Simulation summary

Within DSH, rhombohedral S in R-3 is found to have a computed smallest direct gap of 4.346 eV.